Crystal & Symmetry & Case & experimental value & Theory & Remark & ΔEf [eV per atom] \\
\hline
ordered Pt2Ge0.5Si0.5 & P-6m2 & - & - & AM05 & doubtful: it includes the strain energy of another functional's geometry & -0.35 \\
A15 V3Au & - & - & - & revPBE & doubtful: it includes the strain energy of another functional's geometry & -0.01 \\
PbSi4C3Ge2 & P3m1 & - & - & PBEsol & - & 0.06 \\
RuCo3 & Pm-3m & - & - & PBEsol & doubtful: it includes the strain energy of another functional's geometry & 0.16 \\
HfPtTe4 & P2/m & - & - & PET-MAD-S 1.6 (machine-learned potential) & doubtful: it includes the strain energy of another functional's geometry & -0.58 \\
CdPbSSe & Pmm2 & - & - & r2SCAN & - & -0.58 \\
LiScS2 & R-3m & - & - & PET-OMat-S (machine-learned potential) & - & -1.78 \\
ZnIn2S4 & Ama2 & - & - & r2SCAN & - & -0.81 \\
NbWCr2N2 & P4mm & - & - & PBE & - & -0.47 \\
γ-NaFeO2 & - & P41212 starting geometry & NaFeO2 (orthorhombic, Pna21): formation enthalpy -698.3 kJ/mol (298 K) & SCAN & not the ground state; doubtful: it includes the strain energy of another functional's geometry & -1.75 \\
ordered YMg1.5Cd2.5 & Amm2 & - & - & vdW-DF-C09 & - & -0.08 \\
YNbCoAu & Amm2 & - & - & LDA & doubtful: it includes the strain energy of another functional's geometry & -0.17 \\
ordered CdSe0.5Te0.5 & - & atomically thin sheet & - & PBE & doubtful: it includes the strain energy of another functional's geometry & -0.29 \\
TiReTe4 & P-6m2 & - & - & LDA & doubtful: it includes the strain energy of another functional's geometry & -0.21 \\
ordered Hf0.25Ti0.75O2 & C222 & - & - & r²SCAN+D3(BJ)-ATM & doubtful: it includes the strain energy of another functional's geometry & -3.44 \\
In3Sn & C2/m & - & - & PBEsol & - & -0.01 \\